DFT (r2SCAN) run on hexagonal ordered Ti2Al0.5In0.5N (P-6m2), 1:1 superlattice finished: D(E) averaged from about 0.4 eV below to about 0.4 eV above EF = 0.454 states/eV per atom
PBEsol+D3(BJ) run on trigonal Cu1 Hg1 Li2 Sb2 (P3m1), 1:1 superlattice finished: D(E) averaged from about 0.4 eV below to about 0.4 eV above EF = 0.280 states/eV per atom